BEEF-vdW on rescaled rev-vdW-DF2 geometries run on substitutional As at the Si site 0.3 Å below the Ni/Si-terminated NiSi(111) surface, cell edges b₀ < a₀ < c₀ (remark: the same calculation in rev-vdW-DF2 missed its lab check on pure metals) finished: substitution energy (As taken from gaseous AsH3 minus 3/2 H2, Si returned to solid Si) = -1.02 eV, segregation energy (from the like site 4.9 Å deep, negative if this site is favored) = -1.01 eV
BEEF-vdW on rescaled rev-vdW-DF2 geometries run on Zr in place of one Si atom in the top plane of the Si-terminated CoSi2(111) surface (remark: the same calculation in rev-vdW-DF2 missed its lab check on pure metals; the thin clean slab is slightly more stable with its upper planes slid) finished: substitution energy (Zr taken from solid Zr, Si returned to solid Si) = 0.06 eV, segregation energy (from the like site 6.1 Å deep, negative if this site is favored) = -0.48 eV
r2SCAN+rVV10 on rescaled rev-vdW-DF2 geometries run on Zn-doped Rh(110) (one substitutional dopant, site 1.2 Å below the surface) (remark: the same calculation in rev-vdW-DF2 missed its lab check on pure metals) finished: substitution energy (Zn taken from solid Zn, Rh returned to solid Rh) = -0.82 eV, segregation energy (from the like site 5.2 Å deep, negative if this site is favored) = -0.21 eV
rev-vdW-DF2 run on substitutional Mg at the Sc site 4.9 Å below the Al/Sc-terminated Al3Sc(111) surface (remark: this method missed its lab check on pure metals) finished: substitution energy (Mg taken from solid Mg, Sc returned to solid Sc) = 2.16 eV
DFT (r2SCAN) run on W at an Ta site in a-Ta4N5, unweighted average over sites (remark: not checked against measurements; a learned potential made the glass) finished: substitution energy (against bulk W and bulk Ta) = 1.76 eV
BEEF-vdW on rescaled rev-vdW-DF2 geometries run on Al-terminated γ-TiAl(110) with one Ti atom replaced by Sn at a depth of 1.3 Å, Miller indices refer to the four-atom cell (remark: the same calculation in rev-vdW-DF2 missed its lab check on pure metals) finished: substitution energy (Sn taken from solid α-Sn, Ti returned to solid Ti) = 0.16 eV, segregation energy (from the like site 4.2 Å deep, negative if this site is favored) = -0.86 eV
RPBE on rescaled rev-vdW-DF2 geometries run on Ga in place of one Cu atom in the top plane of the Cu(100) surface (remark: the same calculation in rev-vdW-DF2 missed its lab check on pure metals) finished: substitution energy (Ga taken from gaseous GaH3 minus 3/2 H2, Cu returned to solid Cu) = -1.81 eV, segregation energy (from the like site 5.4 Å deep, negative if this site is favored) = -0.28 eV
r2SCAN+rVV10 on rescaled rev-vdW-DF2 geometries run on Hf substituting for one Pt atom at a depth of 4.0 Å in Si-terminated PtSi(011), cell edges b₀ < a₀ < c₀ (remark: the same calculation in rev-vdW-DF2 missed its lab check on pure metals) finished: substitution energy (Hf taken from solid Hf, Pt returned to solid Pt) = 0.79 eV